Computed values

At the ωB97M-V/SMD//B3LYP-D4 with no outer waters level, [Y(C2H4NO2)(OH)(H2O)5]⁺ dissolved in water (dodecahedral, singlet, ligand bound by 1 amine N and 1 carboxyl O; ligand, in any protonation state: glycinate) shows a Wiberg bond order between yttrium and the coordinated carboxyl oxygen of 0.40, a Wiberg bond index (WBI) for Y–N(amine) of 0.30, a Wiberg bond index (WBI) between Y and the hydroxo ligand of 0.67, a smallest WBI between Y and a coordinated water molecule of 0.25 and a greatest Y–O_w Wiberg index among the water ligands of 0.29.